First-principles data

Within r²SCAN, ordered Sr₀.₅Ca₀.₅Cl₂ (P4/mmm, tetragonal) (1 + 1 superlattice) is found to have a formation energy of -2.76 eV per atom.

Within PET-OMAD-S (machine-learned potential), Sn4TeSeS6 (R3m) is found to have a formation energy of -0.37 eV per atom.

Within rSCAN, Mg3BeN2O (P4/mmm) is found to have a formation energy of -1.57 eV per atom.

NaICl₂ (P6₃/mmc, hexagonal) was studied in WC, where its formation energy equals -1.19 eV per atom.